formula & symmetry & method & average atomic basin volume of carbon from Bader analysis [Å^3] & average atomic basin volume of hydrogen from Bader analysis [Å^3] & average atomic basin volume of oxygen from Bader analysis [Å^3] & average atomic basin volume of fluorine from Bader analysis [Å^3] \\
\hline
C$_{18}$H$_{15}$FO & Pc, monoclinic & r²SCAN+rVV10 & 10.5 & 6.4 & 13.8 & 14.5 \\